{"compound": "La2CuAlO6", "space_group": "P21/c, no. 14", "system": "(102) surface", "method": "r2SCAN+U", "surface energy [J/m2]": 1.19}
{"compound": "SbAs3Te6", "space_group": "P21/m, no. 11", "system": "(20-3) surface", "method": "r2SCAN+rVV10", "surface energy [J/m2]": 0.23}
{"compound": "Re3Se4F", "space_group": "P-1, no. 2", "system": "(001) surface", "method": "r2SCAN+rVV10", "surface energy [J/m2]": 0.21}
{"compound": "tetragonal Pt2MnGa", "system": "(114) surface", "method": "r2SCAN meta-GGA", "surface energy [J/m2]": 1.56}
{"compound": "Sr3Sc2O6", "space_group": "Cmce", "system": "(101) surface", "method": "r2SCAN meta-GGA", "surface energy [J/m2]": 0.92}
{"compound": "KCuNiF6", "space_group": "P4/nmm, no. 129", "system": "(111) surface", "method": "r2SCAN+U", "remark": "may be polar", "surface energy [J/m2]": 0.56}
{"compound": "Ca3LaCo4N4", "space_group": "P-42m, no. 111", "system": "(112) surface", "method": "r2SCAN meta-GGA", "surface energy [J/m2]": 1.32}
{"compound": "Zn2SnSb2", "space_group": "C2/m", "system": "(20-1) surface", "method": "r2SCAN+rVV10", "surface energy [J/m2]": 0.63}
{"compound": "Nb3Mn3ZnSi2", "space_group": "P-6, no. 174", "system": "(10-11) surface", "method": "r2SCAN meta-GGA", "surface energy [J/m2]": 2.44}
{"compound": "Mn4Rh2IrPt", "space_group": "I4/mmm", "system": "(112) surface", "method": "r2SCAN meta-GGA", "surface energy [J/m2]": 2.34}
{"compound": "LiFeAlH6", "space_group": "P312, no. 149", "system": "(10-10) surface, spin polarization neglected", "method": "r2SCAN meta-GGA", "remark": "may be polar", "surface energy [J/m2]": 0.42}
{"compound": "Fe3RhAl4", "space_group": "P4/mmm, no. 123", "system": "(110) surface", "method": "r2SCAN meta-GGA", "surface energy [J/m2]": 2.05}
{"compound": "Ca3SeF4", "space_group": "R-3m", "system": "(10-17) surface", "method": "r2SCAN meta-GGA", "surface energy [J/m2]": 0.54}
{"compound": "CsRb2TlAt4", "space_group": "R-3m", "system": "(01-12) surface", "method": "r2SCAN+rVV10", "surface energy [J/m2]": 0.23}
{"compound": "Li2LaV2O6", "space_group": "P4/mmm, no. 123", "system": "(112) surface", "method": "r2SCAN meta-GGA", "surface energy [J/m2]": 1.22}
{"compound": "NiAl2SiO6", "space_group": "R3, no. 146", "system": "(01-15) surface", "method": "r2SCAN meta-GGA", "remark": "may be polar", "surface energy [J/m2]": 1.78}
{"compound": "ZnAlCrO4", "space_group": "Imma, no. 74", "system": "(110) surface", "method": "r2SCAN+U", "surface energy [J/m2]": 1.67}
{"compound": "LuCuO3", "space_group": "Pnma, no. 62", "system": "(130) surface", "method": "r2SCAN+U", "remark": "may be polar", "surface energy [J/m2]": 1.38}
{"compound": "LiCu3Ga4S8", "space_group": "P-4, no. 81", "system": "(101) surface", "method": "r2SCAN meta-GGA", "surface energy [J/m2]": 0.58}
{"compound": "MoMn5C3", "space_group": "Cm, no. 8", "system": "(111) surface", "method": "r2SCAN meta-GGA", "surface energy [J/m2]": 2.25}
{"compound": "TaMnAl", "space_group": "Cmcm, no. 63", "system": "(110) surface", "method": "r2SCAN meta-GGA", "surface energy [J/m2]": 2.47}
{"compound": "Ti2Si", "space_group": "I4/mcm", "system": "(321) surface", "method": "r2SCAN meta-GGA", "surface energy [J/m2]": 2.52}
{"compound": "Co2ZnSi", "space_group": "P-6m2", "system": "(10-10) surface", "method": "r2SCAN meta-GGA", "surface energy [J/m2]": 1.61}
{"compound": "NbO(PO4)", "space_group": "P-4m2, no. 115", "system": "(211) surface", "method": "r2SCAN meta-GGA", "surface energy [J/m2]": 1.36}
{"compound": "Ni4SeS3", "space_group": "P-6m2, no. 187", "system": "(11-22) surface", "method": "r2SCAN meta-GGA", "surface energy [J/m2]": 0.96}
{"compound": "GdCo", "space_group": "I41/amd, no. 141", "system": "(101) surface", "method": "r2SCAN meta-GGA", "surface energy [J/m2]": 1.42}
{"compound": "half-Heusler ScNiSb", "space_group": "F-43m, no. 216", "system": "(110) surface, spin polarization neglected", "method": "r2SCAN meta-GGA", "surface energy [J/m2]": 1.52}
{"compound": "LiBaLaTeO6", "space_group": "R3, no. 146", "system": "(0001) surface", "method": "r2SCAN+rVV10", "surface energy [J/m2]": 1.00}
{"compound": "Mo5B3", "space_group": "I4/mcm, no. 140", "system": "(105) surface", "method": "r2SCAN meta-GGA", "surface energy [J/m2]": 3.33}
{"compound": "LuScVFe3", "space_group": "P213, no. 198", "system": "(201) surface", "method": "r2SCAN meta-GGA", "surface energy [J/m2]": 2.02}
{"compound": "rutile MgF2", "space_group": "P42/mnm", "system": "(101) surface", "method": "r2SCAN meta-GGA", "surface energy [J/m2]": 0.90}
{"compound": "Y2HgS4", "space_group": "I-4m2, no. 119", "system": "(114) surface", "method": "r2SCAN+rVV10", "surface energy [J/m2]": 0.69}